First-principles data

K3Pa2PuTe6 (space group C2/m)
functional: r²SCAN+rVV10
average volume per atom: 36.0 Å3/atom

HfMg₆S₈ (space group Fm3̄m)
functional: r2SCAN
average volume per atom: 18.9 Å3/atom

W₂AcRbO₈ (space group C2/m)
functional: r2SCAN
shortest W–O bond length: 1.77 Å
shortest Ac–O bond length: 2.55 Å
shortest Rb–O bond length: 2.71 Å

BaMnMo2O8 (space group R-3)
functional: r²SCAN+U
band gap pressure coefficient: -69.7 meV/GPa
calculated volume deformation potential of the band gap aV: 3.24 eV
calculated volume deformation potential of the minimum direct band gap: 3.15 eV
d(log moment)/d(log volume): 0.03
incompressibility K: 46.5 GPa

CH₇F₅N₄Zr (space group Pnma)
functional: r²SCAN+rVV10
mean Zr Bader volume: 9.5 Å^3
mean C Bader volume: 4.4 Å^3
mean N Bader volume: 15.7 Å^3
mean H Bader volume: 3.0 Å^3
mean F Bader volume: 15.2 Å^3

V₃Tl₂LiF₁₂ (space group R3̄m)
functional: r²SCAN+U
average Li Bader charge: 0.93 e
average Tl Bader charge: 0.91 e
average V Bader charge: 2.13 e
average F Bader charge: -0.76 e

CsTlW2O8 (space group P-3m1)
functional: HSE06
calculated band-gap energy: 4.89 eV

CuPd₆Nb (space group P4/mmm)
functional: r2SCAN
L* (CIELAB colour): 86
CIELAB a*: -3
b* value: 2
colour coordinate C* (CIELAB): 3